revTPSS run on FeCoPdAu (space group Pmmm) finished: net magnetic moment = 1.32 μB/atom
WC run on corundum-type Mn₂O₃ finished: net magnetic moment = 0.00 μB/atom
GGA-PBEsol run on Co₃Zr₃Ge₂Si (space group P-62m) (remark: doubtful) finished: net magnetic moment = 0.08 μB/atom
r²SCAN run on V₇NaO₁₂ (space group R-3) finished: net magnetic moment = 0.60 μB/atom
SCAN run on Al₂CoNi (space group P4/mmm), with the lattice vectors of RuCoAl₂ finished: net magnetic moment = 0.20 μB/atom
GGA-PBEsol run on MnB₂ (space group P6/mmm), -3% (0001) biaxial strain finished: net magnetic moment = 0.00 μB/atom; vs measured: unstrained MnB2 (P6/mmm): saturation moment per atom = 0.19 μB (per Mn atom, corrected for Mn3B4 impurity)
GGA-PBEsol run on Co (space group Fm-3m) finished: net magnetic moment = 1.61 μB/atom; vs measured: saturation moment per atom = 1.7 μB (fcc, approximate value)
LDA run on TiWV₂O₈ (space group Pm) finished: net magnetic moment = 0.26 μB/atom
PBE+U run on MgCo2Mn2O8 (space group Imm2) finished: net magnetic moment = 0.46 μB/atom
GGA-PBEsol run on RuCa₂O₄ (space group Cmce), +2% (001) biaxial strain finished: net magnetic moment = 0.16 μB/atom
WC run on Mn₄SrO₈ (space group R-3m) finished: net magnetic moment = 0.77 μB/atom
GGA-PBEsol run on CoRh (space group P-6m2), -1.2% (10-10) biaxial strain finished: net magnetic moment = 1.14 μB/atom